Computed values

At the r2SCAN+rVV10 level, a loss peak (mostly the S-H stretch of weakly hydrogen-bonded SH bonded to three Zn) in the infrared difference spectrum (after less before, reacting groups only, field normal to the surface, 20 cm-1 line width) of the step S-H* + HfCl4 → S-HfCl3* + HCl on zinc-blende ZnS(110), with one H2S for each top Zn, a third of them split into SH and H (1.2 nm² cell) (remark: the product may have lower forms) shows a harmonic normal-mode frequency of 2551 1/cm.

According to rev-vdW-DF2, the band of the umbrella of CH3 bonded to Al (2 modes per cell) at the reacting site after the step O-SiMe3* + AlMe3 → O-AlMe2* + SiMe4 (earlier: SiMe3(NMe2) binds at O-H and loses NMe2 as HNMe2) on hydroxylated α-Al2O3(0001), with 15.3 bridging OH per nm² (1.4 nm² cell) (remark: such values missed their lab check in r2SCAN+rVV10; the product may have lower forms) has an intensity-weighted band center in the harmonic approximation of 1188 1/cm.

According to rev-vdW-DF2, the band of the scissor of CH2 bonded to two C (one mode per cell) at the reacting site after the step Si-H* + Ru(EtCp)(dmpd) → Si-Ru(EtCp)* + Hdmpd (dmpd = 2,4-dimethylpentadienyl) on dimerized Si(100) slab (2×1 reconstruction, one terminal H per dimer atom) (computational cell 1.2 nm² in area) (remark: the product may have lower forms) has a harmonic normal-mode frequency of 1411 1/cm.

At the PBEsol level, the band of the antisymmetric deformation of CH3 bonded to N (mixed with the umbrella of CH3 bonded to N; the highest in wavenumber of 3 such; one mode per cell) at the reacting site after the step SiMe3(NMe2) → SiMe3* + NMe2* on Ru(0001) with a (2×2) O adlayer at quarter-monolayer coverage in hcp hollows (computational cell 1.0 nm² in area) (remark: such values missed their lab check in r2SCAN+rVV10; the product may have lower forms) shows a harmonic normal-mode frequency of 1529 1/cm.

According to rev-vdW-DF2, the band of the bend of OH bonded to Hf and Si (one mode per cell) at the reacting site before the step O-HfI3* + H → O-HfI2* + HI (earlier: HfI4 binds at O-H and loses I as HI) on α-cristobalite SiO2(101) slab bearing 4.9 single silanols (≡Si-OH) per square nanometer of surface (computational cell 1.6 nm² in area) (remark: such values missed their lab check in r2SCAN+rVV10) has a harmonic normal-mode frequency of 1136 1/cm.

At the r2SCAN level, C incorporated on the La sublattice in A-type lanthanum(III) oxide (charge +1, at a 4-fold site of O, 4-fold site of O and a 4-fold site of O, C1 symmetry, local vibrational mode: the 3rd highest of 6, mostly of atoms other than the defect's C) (remark: its lab check passed, but had no case like this; the structure may be metastable in r2SCAN) shows a mode frequency (harmonic) of 1031 1/cm.

According to PBEsol at r2SCAN's lattice, N in an interstitial position paired with N incorporated on the C sublattice in 4H-silicon carbide (4H polytype, charge +1, Cs symmetry, local vibrational mode: the 3rd highest of 5, mostly of atoms other than the defect's N and N) has a mode frequency (harmonic) of 1007 1/cm.

According to r2SCAN, Ca on Ga's site next to interstitial F in wurtzite GaN (space group P63mc) (charge -2, Cs symmetry, local vibrational mode: the highest of 8 found about its light atoms, mostly of atoms other than the defect's F) (remark: further local modes may be missing) has a mode frequency (harmonic) of 819 1/cm and a harmonic wavenumber after ¹⁴N → ¹⁵N isotope substitution at an N site 2.40 Å from the defect F atom of 809 1/cm.

According to r2SCAN+rVV10, the band of the bend of SiH bonded to three Mo (the higher in wavenumber of 2 such; 2 modes per cell) at the reacting site after the step Si2H6 → SiH3* + SiH3* on clean Mo(110) (computational cell 1.1 nm² in area) (remark: such values missed their lab check in r2SCAN+rVV10; the product may have lower forms) has an intensity-weighted band center in the harmonic approximation of 638 1/cm and a harmonic vibrational frequency upon H-to-D isotopic substitution of 470 1/cm.

At the r2SCAN+rVV10 level, the band of the rock of CH3 bonded to N (the 3rd highest in wavenumber of 3 such; one mode per cell) at the reacting site after the step SiMe3(NMe2) → SiMe3* + NMe2* on clean Rh(111) (computational cell 1.0 nm² in area) (remark: such values missed their lab check in r2SCAN+rVV10; the product may have lower forms) shows a harmonic normal-mode frequency of 1064 1/cm and a harmonic vibrational frequency upon H-to-D isotopic substitution of 820 1/cm.

At the r2SCAN+rVV10 level, the band of the Hf-O stretch of OH bonded to Hf (mixed with the torsion of OH bonded to Hf; one mode per cell) at the reacting site before the step OH* + MeSO3H → O3SMe* + H2O on hydroxylated m-HfO2(-111) with 2.3 terminal and 2.3 bridging OH groups per nm² (computational cell 1.3 nm² in area) (remark: such values missed their lab check in r2SCAN+rVV10) shows a harmonic normal-mode frequency of 536 1/cm.

At the PBEsol level, the band of the Hf-O stretch of O bonded to Hf and Zr (one mode per cell) at the reacting site after the step O-HfCl3* + H2O → O-HfCl2(OH)* + HCl (earlier: HfCl4 binds at O-H and loses Cl as HCl) on hydroxylated monoclinic ZrO2(-111), with 4.5 bridging OH per nm² (1.3 nm² cell) (remark: such values missed their lab check in r2SCAN+rVV10; the product may have lower forms) shows a harmonic normal-mode frequency of 697 1/cm.

According to r2SCAN+rVV10, the band of the umbrella of CH3 bonded to N (mixed with the antisymmetric deformation of CH3 bonded to N; 7 modes per cell) at the reacting site after the step Hf(NMe2)4 → Hf(NMe2)3* + NMe2* on clean Ir(111) (computational cell 1.0 nm² in area) (remark: such values missed their lab check in r2SCAN+rVV10; the product may have lower forms) has an intensity-weighted band center in the harmonic approximation of 1434 1/cm and a harmonic vibrational frequency upon H-to-D isotopic substitution of 1084 1/cm.

According to r2SCAN, Hf incorporated on the Y sublattice paired with Al incorporated on the Y sublattice in cubic yttrium(III) oxide (charge +1, C1 symmetry, local vibrational mode: the highest of 2 found about its light atoms, mainly a stretch of O-Al) (remark: its lab check passed, but had no case like this; the structure may be metastable in r2SCAN) has a mode frequency (harmonic) of 678 1/cm.

According to r2SCAN+rVV10, the band of the symmetric N-C stretch of CH3 bonded to N (3 modes per cell) at the reacting site after the step N-H* + Hf(NMe2)4 → N-Hf(NMe2)3* + HNMe2 on (10-10) surface of AlN with one NH2 group bonded to each outermost aluminum and one hydrogen atom to each outermost nitrogen (computational cell 0.9 nm² in area) (remark: noisy force constants; the product may have lower forms) has an intensity-weighted band center in the harmonic approximation of 968 1/cm and a harmonic vibrational frequency upon H-to-D isotopic substitution of 833 1/cm.

According to rev-vdW-DF2, the band of the Ge-H stretch of GeH bonded to three Ge (one mode per cell) at the reacting site before the step S-H* + MoO2Cl2 → S-MoO2Cl* + HCl on Ge(100)-(2×1) with coadsorbed SH and H (one pair per dimer, all SH along one edge of the dimer row) (computational cell 1.3 nm² in area) has a harmonic normal-mode frequency of 1959 1/cm.

According to PBEsol, the band of the rock of CH3 bonded to Si (mixed with the antisymmetric Si-C stretch of CH3 bonded to Si; the 3rd highest in wavenumber of 3 such; one mode per cell) at the reacting site after the step N-H* + SiMe3Cl → N-SiMe2Cl* + CH4 on β-phase Si3N4 (0001) surface with areal densities of 6.0 NH2/nm² and 6.0 NH/nm² (computational cell 1.5 nm² in area) (remark: such values missed their lab check in r2SCAN+rVV10; the product may have lower forms) has a harmonic normal-mode frequency of 668 1/cm.

At the PBEsol level, the band of the Hf-O stretch of OH bonded to Hf and In (mixed with the bend of OH bonded to Ga and In; one mode per cell) at the reacting site before the step O-H* + O-HfCl3* → (O)2HfCl2* + HCl (earlier: HfCl4 binds at O-H and loses Cl as HCl) on amorphous InGaZnO4 with 6.9 OH per nm² (1.2 nm² cell) (remark: such values missed their lab check in r2SCAN+rVV10; one small patch, and a learned potential made the glass) shows a harmonic normal-mode frequency of 525 1/cm.

At the RPBE at r2SCAN's lattice level, Ga incorporated on the Mg sublattice paired with B incorporated on the Mg sublattice in rock salt magnesia (charge +2, Cs symmetry, local vibrational mode: the highest of 4) (remark: its lab check passed, but had no case like this) shows a mode frequency (harmonic) of 1127 1/cm.